compound  symmetry  system  method  calculated band gap [eV]
CuZr  Cm  +2% biaxial strain in the (010) plane  DFT (PBEsol)  0.0
LaPb2TaO6  Amm2  -  HSE06 hybrid DFT  3.9